Calculated properties

Within PBEsol on HSE06 geometries, a defect pair of aluminum-site hafnium and the aluminum vacancy in corundum (Al2O3) (charge -3, spin 1/2, about C1 symmetry, nucleus: Al with 6 O at 1.86 to 1.95 Å, part of the defect, 3.58 Å from the atom with the most spin) (remark: the isotropic part lacks core polarization) is found to have a ²⁷Al isotropic hyperfine coupling constant of 1.54 MHz and a ²⁷Al anisotropic hyperfine constant b (A∥ = a + 2b) of 0.52 MHz.
A defect pair of aluminum-site boron and aluminum-site lithium in wurtzite AlN (#186) (charge 0, spin 1, about C1 symmetry, nucleus: Al with 4 N at 1.87 to 1.91 Å, 4.57 Å from the atom with the most spin) was studied in HSE06 (remark: the isotropic part lacks core polarization), where its ²⁷Al isotropic hyperfine coupling constant equals -12.9 MHz and its ²⁷Al anisotropic hyperfine constant b (A∥ = a + 2b) equals 0.48 MHz.
A defect pair of gallium-site aluminum and gallium-site boron in alpha-GaN (charge +1, spin 1/2, about Cs symmetry, nucleus: Al with 4 N at 1.88 to 1.89 Å, part of the defect, 1.89 Å from the atom with the most spin) was studied in HSE06 (remark: the isotropic part lacks core polarization), where its ²⁷Al isotropic hyperfine coupling constant equals -28.6 MHz and its ²⁷Al anisotropic hyperfine constant b (A∥ = a + 2b) equals 1.12 MHz.